Computed values

- 4H-SiC, interstitial W (W_i), 4H polytype, charge +1, spin 1/2, about C3v symmetry, nucleus: C with 4 Si at 1.82 to 2.05 Å and 1 W at 2.19 Å, 2.19 Å from the atom with the most spin, mean of 3 alike: HSE06 hybrid DFT isotropic ¹³C hyperfine coupling a 0.10 MHz, axial ¹³C hyperfine coupling b (A∥ = a + 2b) 5.45 MHz, net spin on the atom (in its Voronoi cell) 0.066 electrons, net s spin on the atom (in its PAW sphere) 0.001 electrons, net p spin on the atom (in its PAW sphere) 0.027 electrons